HfSn₃S₇Se (space group R3m), neutral missing S atom (site 2 of 3), supercell of 24 atoms
functional: r2SCAN
average nearest-neighbor outward relaxation at the defect site: 0.061 angstrom
largest displacement of a host atom: 0.502 angstrom

MgZr₃Ni₈ (space group Cm), neutral missing Zr atom (next to 3 Mg, 12 Ni and 1 Zr), supercell of 36 atoms
functional: r2SCAN
average nearest-neighbor outward relaxation at the defect site: -0.065 angstrom
largest displacement of a host atom: 0.606 angstrom

Hf₁₀PtSb₅ (space group C2), neutral Sb antisite on the Hf site (15-fold site), supercell of 32 atoms
functional: r2SCAN
average nearest-neighbor outward relaxation at the defect site: 0.036 angstrom
largest displacement of a host atom: 0.289 angstrom

Fe₃Co₄ (space group R-3m), neutral missing Co atom (site 1 of 2), supercell of 28 atoms
functional: PBEsol
remark: doubtful: the result may have an error that comes from the set-up or the analysis
average nearest-neighbor outward relaxation at the defect site: -0.030 angstrom

ZrFeRhGa (space group F-43m), neutral Zr antisite on the Ga site, supercell of 32 atoms
functional: r2SCAN
average nearest-neighbor outward relaxation at the defect site: -0.005 angstrom
largest displacement of a host atom: 0.066 angstrom

Ta5NbW3Ru3 (space group Pm), neutral Ru vacancy (site 1 of 3), 24-atom cell
functional: r2SCAN
average nearest-neighbor outward relaxation at the defect site: -0.045 angstrom
largest displacement of a host atom: 0.049 angstrom

V8W5 (space group R-3m), neutral W vacancy (15-fold site), 52-atom cell
functional: r2SCAN
average nearest-neighbor outward relaxation at the defect site: 0.013 angstrom
largest displacement of a host atom: 0.115 angstrom

SrInP (space group P3m1), neutral Sr vacancy, 27-atom cell
functional: r2SCAN
average nearest-neighbor outward relaxation at the defect site: 0.062 angstrom
largest displacement of a host atom: 0.097 angstrom

TaMo₃Se₆Te₂ (space group P1), neutral missing Se atom (site 5 of 6), supercell of 24 atoms
functional: r2SCAN+rVV10
average nearest-neighbor outward relaxation at the defect site: -0.153 angstrom
largest displacement of a host atom: 0.202 angstrom

Ba₃ScHf₂O₉ (space group P-3m1), neutral missing Ba atom (site 1 of 2), supercell of 30 atoms
functional: r2SCAN
average nearest-neighbor outward relaxation at the defect site: 0.048 angstrom
largest displacement of a host atom: 0.096 angstrom

Ti4GaGe7 (space group C2), neutral Ga vacancy, 48-atom cell
functional: r2SCAN
remark: doubtful: the result may have an error that comes from the set-up or the analysis
average nearest-neighbor outward relaxation at the defect site: -0.065 angstrom

Ta₅C₂N₃ (space group Cm), neutral missing C atom (site 1 of 2), supercell of 30 atoms
functional: r2SCAN
average nearest-neighbor outward relaxation at the defect site: 0.032 angstrom
largest displacement of a host atom: 0.044 angstrom

Sr₂Zn₃Ga₅ (space group P-4m2), neutral missing Zn atom (4-fold site), supercell of 30 atoms
functional: r2SCAN
average nearest-neighbor outward relaxation at the defect site: -0.029 angstrom
largest displacement of a host atom: 0.198 angstrom

Mg₄RhAu₂Ag (space group R-3m), neutral Rh antisite on the Mg site (next to 3 Ag, 4 Au, 6 Mg and 1 Rh), supercell of 32 atoms
functional: r2SCAN
average nearest-neighbor outward relaxation at the defect site: -0.029 angstrom
largest displacement of a host atom: 0.123 angstrom

V₂ZnN (space group P6₃/mmc), neutral missing vanadium atom, supercell of 32 atoms
functional: r2SCAN
average nearest-neighbor outward relaxation at the defect site: -0.015 angstrom
largest displacement of a host atom: 0.060 angstrom

RbBrCl₂ (space group R-3m), neutral missing Rb atom, supercell of 48 atoms
functional: r2SCAN
average nearest-neighbor outward relaxation at the defect site: 0.041 angstrom
largest displacement of a host atom: 0.083 angstrom

Cd₆Zn₂SSe₇ (space group P3m1), neutral missing Se atom (site 5 of 7), supercell of 48 atoms
functional: HSE06
average nearest-neighbor outward relaxation at the defect site: -0.342 angstrom
largest displacement of a host atom: 0.557 angstrom

Y5Ir2Pb (space group Fmmm), neutral Y vacancy (site 2 of 3), 32-atom cell
functional: r2SCAN
average nearest-neighbor outward relaxation at the defect site: 0.179 angstrom
largest displacement of a host atom: 0.566 angstrom

CaMo2O4 (space group Cmcm), neutral Mo vacancy, 42-atom cell
functional: r2SCAN
average nearest-neighbor outward relaxation at the defect site: 0.136 angstrom
largest displacement of a host atom: 0.700 angstrom

CrNiP (space group P-62m), neutral Ni-on-Cr antisite, 27-atom cell
functional: PBEsol
average nearest-neighbor outward relaxation at the defect site: 0.001 angstrom
largest displacement of a host atom: 0.060 angstrom

Y₆Al₂N (space group Fm-3m), neutral missing Al atom, supercell of 36 atoms
functional: r2SCAN
average nearest-neighbor outward relaxation at the defect site: 0.064 angstrom
largest displacement of a host atom: 0.065 angstrom

BaAlGe (space group P6₃/mmc), neutral missing Ge atom, supercell of 48 atoms
functional: r2SCAN
average nearest-neighbor outward relaxation at the defect site: -0.056 angstrom
largest displacement of a host atom: 0.122 angstrom

TaWS₄ (space group P-6m2), neutral missing S atom (next to 3 Ta), supercell of 24 atoms
functional: r2SCAN+D3(BJ)
average nearest-neighbor outward relaxation at the defect site: 0.161 angstrom
largest displacement of a host atom: 0.357 angstrom

Ca2MnPd9 (space group P4/mmm), neutral Pd vacancy (site 1 of 4), 24-atom cell
functional: r2SCAN
average nearest-neighbor outward relaxation at the defect site: -0.066 angstrom
largest displacement of a host atom: 0.100 angstrom